First-principles data

PtCuAl4(100) slab in I422, film thickness 9.1 Å | PBEsol | average nearest-neighbour interatomic distance: 2.497 Å | distance between the top and bottom atomic planes of the slab: 7.593 Å | smallest interatomic separation: 2.466 Å
TlInAl2Br8 in P-1, freestanding sheet, number of layers: 1 | rev-vdW-DF2 | average nearest-neighbour interatomic distance: 2.632 Å | z_max − z_min of the atomic positions: 3.080 Å | a: 7.594 Å | unit-cell edge length b: 8.127 Å